First-principles data

| formula | space group | case | experiment | theory | remark | result |
|---|---|---|---|---|---|---|
| BiSbSe₂Te | R3m | free-standing 2D crystal, 1-layer | - | rev-vdW-DF2 | - | mean electron effective mass 0.10 m_e |
| (001) YNiGeSi surface | Cmcm | 6.0-Å-thick slab | - | GGA-PBEsol | - | density of states within about 0.2 eV of the Fermi level 0.801 states/eV per atom |
| (112̄0) Pb₂CdSn₂S₅ surface | R3̄m | 4.1-Å-thick slab | - | r²SCAN | - | electron affinity 3.12 eV |
| CsCl-type TiRu | - | Be_Ru defect, 1 in every 16 substituted | - | r²SCAN | - | density of states within about 0.4 eV of the Fermi level 0.284 states/eV per atom |
| KCrOsO6 | P312 | (11-20) surface, 7.6 Å film | - | LDA | not the ground state | largest spin moment on one atom 1.212 μB |
| (110) SiS₂ surface | Pna2₁ | 13.9-Å-thick slab | - | r²SCAN | - | surface energy 0.63 J/m2 |
| Ga₈N₂As₃PSb₂ | C2 | - | - | PET-MAD-S 1.6 (machine-learned potential) | - | shear modulus (Hill average) 48.44 GPa; Young's modulus (Hill average) 120.3 GPa; highest zone-centre vibration of the computed cell 520.5 cm⁻¹; energy of mixing from Ga4NAs2Sb and Ga4NP2Sb in the I-42m structure 1.551 meV/atom; Poisson's ratio (Hill average) 0.241; longitudinal speed of sound in a polycrystal 5.041 km/s |
| (001) TiCuB surface | Cmcm | 6.0-Å-thick slab | - | HSE06 | - | density of states within about 0.2 eV of the Fermi level 0.434 states/eV per atom |
| MgSiO₃ post-perovskite | - | Pt_Si defect, 25% Pt doping | undoped MgSiO3 (enstatite, Pbca): band gap = 8.8 eV (300 K, normal-incidence specular reflectance) | GGA-PBEsol | - | calculated widest gap near the Fermi level 1.984 eV; calculated gap between filled and empty levels 1.984 eV |
| (110) Rb₂KOCl surface | Cmcm | 15.8-Å-thick slab | - | optPBE-vdW | - | ionization energy 2.39 eV |
| ε-TiO | - | Lu_Ti defect (3-fold site), 1 in every 18 substituted | - | HSE06 | - | substitution energy 0.60 eV |
| (101̄0) Mg₂MnPd₃ surface | P3̄m1 | 11.4-Å-thick slab | - | GGA-PBEsol | not the ground state | density of states within about 0.2 eV of the Fermi level 0.416 states/eV per atom |
| ScPd₃Au₃ | R3̄ | - | - | r²SCAN | - | lattice constant a 7.548 Å; lattice constant c 14.12 Å; density 13.66 g/cm³; mean distance to the nearest neighbour 2.775 Å; shortest distance between two atoms 2.750 Å |
| (112̄0) Zn₂WMoN₄ surface | P6̄m2 | 5.8-Å-thick slab | - | r²SCAN+SOC | doubtful: it includes the strain energy of another functional's geometry | surface energy 2.62 J/m2 |
| (010) Y₆ZnSe₅ surface | C2/m | 18.2-Å-thick slab | - | LDA | - | work function 3.12 eV |
| BaMg₆Al₂ | P4/mmm | Sn_Mg defect (12-fold site), 1 in every 48 substituted | - | GGA-PBEsol | - | substitution energy -0.68 eV |
| Ca₂Ir₂GaSi | P4mm | - | - | GAM | - | volume 20.9 Å³/atom |
| SrI₂ | Pbca | Cl_I defect (3-fold site), 1 in every 16 substituted | - | GGA-PBEsol | - | substitution energy -0.77 eV |
| kotulskite (PdTe) | - | I_Te defect, 1 in every 16 substituted | - | r²SCAN | - | substitution energy 0.46 eV |
| hexagonal LiO | P6₃/mmc | Re_Li defect (site 1 of 2), 1 in every 16 substituted | - | HSE06 | - | mean distance from the doped site to its 6 nearest neighbours 1.886 Å; change in volume per atom 10.78 % |
| Ag5F6 | C2/m | (010) surface, 9.7 Å film | - | HSE06 | - | work function 6.19 eV |
| MnS₂ | R3̄m | free-standing 2D crystal, 1-layer | - | HSE06 | - | net magnetic moment 1.00 μB/atom |
| GaAlBN₃ | Cc | - | - | HSE06 | - | calculated widest gap near the Fermi level 5.322 eV; calculated gap between filled and empty levels 5.322 eV |
| CaHF | Pmc2₁ | - | - | r²SCAN | - | mean electron effective mass 1.26 m_e |